DFT results

According to r2SCAN+rVV10, a nonpolar o-phase (Pbcn) HfO2 (111) film with 8 layers of metal ions and vacuum on both sides (indexed with a = 4.9 Å, b = 5.7 Å, c = 5.2 Å, no adsorbates) (remark: not checked against measurements) has a cation layer 1–2 spacing (surface layer = 1, avg. of both sides) of 3.019 Å, a cation layer 2–3 spacing (surface layer = 1, avg. of both sides) of 3.032 Å, a cation layer 3–4 spacing (surface layer = 1, avg. of both sides) of 3.026 Å and a cation layer 4–5 spacing (surface layer = 1, avg. of both sides) of 3.027 Å.